LAK on r2SCAN geometries predicts that an O atom (bonded to 1 In and 2 Ga at 1.82 to 2.26 Å) in amorphous multicomponent oxide with In, Ga and Zn cations in a mole ratio of 1:2:1 (defect-free, quenched sample 1) (remark: such values missed their lab check; a learned potential made the glass) has a ¹⁷O NMR quadrupolar coupling parameter C_Q of 5.19 MHz.
DFT (r2SCAN) predicts that Cl-covered NiSi(010) (MnP structure type), 4.4 Cl atoms nm⁻², random deposition followed by annealing (mean of 2 samples, 114 Å² surface cell) (remark: not checked against measurements) has a fraction of reflected electrons with conserved in-plane wavevector of 0.53 and an interband reflection probability of electrons of 0.47.